At the HSE03 level, the Fe_Ni defect (12-fold site) in ordered Ni2Ge0.5Si0.5 (space group P4mm) (1/16 substitution) shows a density of states N(E) averaged over approximately E_F ± 0.4 eV of 0.257 states/eV per atom.

At the DFT-LDA level, the Ba-Ca-La-Ni compound BaCa2LaNi (space group P4/mmm) shows a density of states N(E) averaged over approximately E_F ± 0.4 eV of 1.024 states/eV per atom.